DFT results

r2SCAN on r2SCAN+rVV10 geometries predicts that a freestanding HfO2 membrane with (100) faces and 6 cation layers, derived from the polar oIII polymorph (Pca2_1) (polar axis c, 1×2 cell, bare, doped with 2 La for Hf and 1 O vacancy per 51 Å² cell, dopants in the outermost cation layer) (remark: not checked against measurements; the doped film is only metastable) has a solution energy (taking up hexagonal La2O3 and giving off monoclinic HfO2) of -0.529 eV per La and a change on doping in the vacuum-level step (face near the dopants minus far face) of -2.12 eV.
PBEsol on r2SCAN+rVV10 geometries gives a freestanding Hf0.5Zr0.5O2 membrane with (100) faces and 6 cation layers, derived from the polar oIII polymorph (Pca2_1) (polar axis c, Hf and Zr in alternate planes, 1×2 cell, bare, doped with 1 La for Hf and 1 interstitial H per 51 Å² cell, dopants in the second cation layer at the face with the lower vacuum level before doping) (remark: not checked against measurements; includes a move of the H to the surface) a solution energy (taking up hexagonal La2O3 and H2O and giving off monoclinic HfO2) of -0.427 eV per La and a change on doping in the vacuum-level step (face with the higher vacuum level before doping minus face with the lower vacuum level before doping) of 0.71 eV.
r2SCAN on r2SCAN+rVV10 geometries gives a free-standing (-111) slab of monoclinic (P21/c) ZrO2 with 6 cation layers (bare, doped with 1 La for Zr and 1 interstitial H per 44 Å² cell, dopants in the outermost cation layer) (remark: not checked against measurements) a solution energy (taking up hexagonal La2O3 and H2O and giving off monoclinic ZrO2) of -1.715 eV per La and a change on doping in the vacuum-level step (face near the dopants minus far face) of -1.18 eV.